DFT results

| formula | space group | case | functional | intragranular κ_lat along the a axis (grain size 100 nm) [W m-1 K-1] | lattice thermal conductivity along the b axis within a single 100 nm grain [W m-1 K-1] | grain-interior phonon thermal conductivity parallel to c at 100 nm grain size [W m-1 K-1] |
|---|---|---|---|---|---|---|
| PtScTaO6 | P42nm | at 600 K | r2SCAN meta-GGA | 4.8 | 4.8 | 4.3 |
| tetragonal Mg4MnTe4S | I-4 | at a temperature of 300 K | r2SCAN+rVV10 | 2.7 | 2.7 | 2.5 |
| trigonal CaHfWO6 | P-31c | at a temperature of 600 K | r2SCAN meta-GGA | 2.4 | 2.4 | 1.2 |
| AgAlSiO4 | I-4 | at 600 K | r2SCAN meta-GGA | 2.0 | 2.0 | 1.9 |
| monoclinic InSbSe4 | P2/m | at a temperature of 300 K | r2SCAN+rVV10 | 0.56 | 4.7 | 3.9 |
| monoclinic KYbSiS4 | P2_1 | at a temperature of 300 K | r2SCAN meta-GGA | 1.1 | 0.90 | 0.45 |
| ferrous pseudobrookite (FeTi2O5) | - | at a temperature of 300 K | r2SCAN+U | 5.6 | 4.5 | 4.7 |
| monoclinic NiZr2S4 | Cm | at a temperature of 600 K | r2SCAN meta-GGA | 2.1 | 4.0 | 3.1 |
| orthorhombic Y2Se2S | Cmcm | at a temperature of 600 K | r2SCAN meta-GGA | 1.5 | 1.0 | 0.93 |
| monoclinic Ba2SiSe4 | P2_1/m | at a temperature of 300 K | r2SCAN+rVV10 | 0.62 | 0.78 | 0.74 |
| rhombohedral Sr3CaMnO6 | R-3c | at a temperature of 600 K | r2SCAN+U | 2.3 | 2.3 | 3.8 |
| rhombohedral KDyS2 | R-3m | at a temperature of 300 K | r2SCAN+rVV10 | 4.6 | 4.6 | 1.7 |